DFT results

VNbO4 in Pmn2_1, no. 31, +2.25% uniaxial strain along [010]
functional: r2SCAN+rVV10
magnetic moment: 0.3 μB/atom